First-principles data

Compound, Case, Theory, Remark, Result
"C replacing O, plus added F, near the interface of an amorphous Al2O3 layer on amorphous InGaZnO4", 6.3 Å into the a-InGaZnO4 from interface 2, r2SCAN, one site in one model; includes a wider rearrangement of the stack; an unsure charge correction; not checked against measurements, "ΔE of the passivation reaction with F2 molecules as reference, EF = midgap of a-InGaZnO4 (ΔE < 0 exothermic) -5.09 eV; DFT reaction energy of HF passivation with 1/2 H2 by-product, EF at mid-gap in amorphous InGaZnO4 (negative values exothermic) -2.27 eV"
defect complex V_O + 2 F near the heterointerface of an amorphous HfO2 film on amorphous InGa3Zn2O8, 2.0 Å into the a-HfO2 from interface 1, HISS, one site in one model; includes a wider rearrangement of the stack; a lower structure may be missing; not checked against measurements, "ΔE of the passivation reaction with F2 molecules as reference, EF = midgap of a-InGa3Zn2O8 (ΔE < 0 exothermic) -4.17 eV; energy of the passivation reaction with 2 HF that releases H2 (negative = exothermic), EF at midgap of amorphous InGa3Zn2O8 1.92 eV"
oxygen vacancy with incorporated fluorine near the interface between amorphous Al2O3 and the amorphous In3GaZn2O8 beneath it, 0.4 Å into the a-Al2O3 from interface 1, r2SCAN, one site in one model; a lower structure may be missing; not checked against measurements, "ΔE of the passivation reaction with F2 molecules as reference, EF = midgap of a-In3GaZn2O8 (ΔE < 0 exothermic) -3.33 eV; DFT reaction energy of HF passivation with 1/2 H2 by-product, EF at mid-gap in amorphous In3GaZn2O8 (negative values exothermic) -0.51 eV"
V_O–2F complex near the a-Al2O3/bixbyite In2O3(001) interface, 5.2 Å into the a-Al2O3 from interface 1, HISS, one site in one model; a nearby site is lower; a lower state of another sort isn't counted; a lower structure may be missing; not checked against measurements, "ΔE_rxn of passivation at EF = (Ec + Ev)/2 of bixbyite In2O3 (reference: F2 molecules, negative = exothermic) -6.77 eV; passivation reaction energy (negative if exothermic) from 2 HF, releasing H2 (Fermi level at mid-gap of bixbyite In2O3) -0.69 eV"
Si dangling bond (backed by two Si and one O) with added F near the interface of HfO2/nitrided SiO2 on Si(001), "0.4 Å beneath the top (001) surface of Si in contact with SiO2, interface 1", r2SCAN, "one site in one model; the site was built around H, so may be tight; a lower structure may be missing; not checked against measurements", "energy change on passivation, with atoms exchanged with F2 molecules and the Fermi level at the centre of the silicon band gap (negative if energy is released) -5.40 eV; reaction energy ΔE of defect + HF → passivated defect + 1/2 H2 (Fermi level at Si midgap, negative when exothermic) -2.58 eV"
an O vacancy with added 2 F near the interface of amorphous HfO2 on amorphous InGaZn4O7, 0.9 Å into the amorphous InGaZn4O7 from interface 2, r2SCAN, one site in one model; not checked against measurements, "ΔE of the passivation reaction with F2 molecules as reference, EF = midgap of a-InGaZn4O7 (ΔE < 0 exothermic) -7.88 eV; energy of the passivation reaction with 2 HF that releases H2 (negative = exothermic), EF at midgap of amorphous InGaZn4O7 -2.24 eV"
"dangling bond on nitrogen bridging two silicon atoms, with fluorine introduced, near the interface of a Si4O5N2 film on (001)-oriented Si", 3.7 Å into the a-Si4O5N2 from interface 2, r2SCAN, "one site in one model; the site was built around H, so may be tight; a lower structure may be missing; not checked against measurements", "energy change on passivation, with atoms exchanged with F2 molecules and the Fermi level at the centre of the silicon band gap (negative if energy is released) -1.35 eV; reaction energy ΔE of defect + HF → passivated defect + 1/2 H2 (Fermi level at Si midgap, negative when exothermic) 1.47 eV"
oxygen vacancy with incorporated fluorine near the interface between amorphous HfO2 and the amorphous InGaZnO4 beneath it, 2.4 Å into the a-InGaZnO4 from interface 1, HSE06, one site in one model; includes a wider rearrangement of the stack; a lower structure may be missing; not checked against measurements, "ΔE of the passivation reaction with F2 molecules as reference, EF = midgap of a-InGaZnO4 (ΔE < 0 exothermic) -2.43 eV; DFT reaction energy of HF passivation with 1/2 H2 by-product, EF at mid-gap in amorphous InGaZnO4 (negative values exothermic) 0.48 eV"
O vacancy with added 2 F near the interface of amorphous SiO2 on amorphous InGaZnO4 (model 2), 3.2 Å into the a-InGaZnO4 from interface 1, HSE06, one site in one model; a nearby site is lower; a lower state of another sort isn't counted; a lower structure may be missing; includes a wider rearrangement of the stack; not checked against measurements, "ΔE of the passivation reaction with F2 molecules as reference, EF = midgap of a-InGaZnO4 (ΔE < 0 exothermic) -6.12 eV; energy of the passivation reaction with 2 HF that releases H2 (negative = exothermic), EF at midgap of amorphous InGaZnO4 -0.31 eV"
"As dangling bond (backed by one Al, one Ga and one In) with added F near the interface of Al2O3 on As-terminated In0.5Ga0.5As(001)", "in In0.5Ga0.5As, 0.8 Å from the lower As-terminated In0.5Ga0.5As(001)/Al2O3 interface (no. 2)", r2SCAN, "one site in one model; the defect moves or rebonds away from this site; the site was built around H, so may be tight; a lower structure may be missing; the passivant doesn't stay bonded at the defect; not checked against measurements", "defect passivation energy with a reservoir of F2 molecules and a mid-gap Fermi level in In0.5Ga0.5As (negative for an exothermic reaction) -3.76 eV; passivation reaction energy (negative if exothermic) from HF, releasing 1/2 H2 (Fermi level at mid-gap of In0.5Ga0.5As) -0.95 eV"
an O vacancy with added F near the interface of HfO2/SiO2 on Si0.75Ge0.25(001) strained to Si, "0.1 Å into the amorphous SiO2 from interface 1, the upper (001) face of Si0.75Ge0.25 against SiO2", HSE06, one site in one model; not checked against measurements, "defect passivation energy with a reservoir of F2 molecules and a mid-gap Fermi level in Si0.75Ge0.25 (negative for an exothermic reaction) -3.22 eV; passivation reaction energy (negative if exothermic) from HF, releasing 1/2 H2 (Fermi level at mid-gap of Si0.75Ge0.25) -0.32 eV"
oxygen vacancy with incorporated fluorine near the interface between amorphous HfO2 and the amorphous In2O3 beneath it, 1.0 Å into the a-HfO2 from interface 1, HISS, one site in one model; a lower structure may be missing; not checked against measurements, "ΔE of the passivation reaction with F2 molecules as reference, EF = midgap of a-In2O3 (ΔE < 0 exothermic) -3.51 eV; DFT reaction energy of HF passivation with 1/2 H2 by-product, EF at mid-gap in amorphous In2O3 (negative values exothermic) -0.47 eV"